Computed values

Measurements on CO2 (cubic, Pa-3) find a density of 1.56 g/cm³ (194 K). PBEsol gives CO$_{2}$ (P3$_{2}$21, no. 154) a density of 3.413 g/cm³, a mean NN distance of 1.391 Å, a unit-cell parameter a of 4.023 Å, a lattice parameter c of 4.583 Å and a mean distance between the carbon site and the 4 closest atoms of 1.394 Å. PET-OMAD-S (machine-learned potential) gives O$_{6}$PbSrTi$_{2}$ (Fm-3m, no. 225) (-0.75% strain applied along the [111] axis) an elastic strain energy of 0.526 meV per atom and an axial stress under uniaxial loading (tensile positive) of -1.929 GPa.